First-principles data

At the DFT-PBE level, the C6 Nb1 Ta5(010) surface [C2/m] (film 9.5 angstroms in thickness) shows an electronic density of states near the Fermi level (within about 0.2 eV) of 0.394 states/eV per atom.

At the r2SCAN+rVV10 level, the (110) surface of SnSe2 [I-42d] (8.2 Å film) shows an EA of 4.8 eV. Measurements on SnSe2 (P-3m1) find an electron affinity of 5.18 eV (n-type).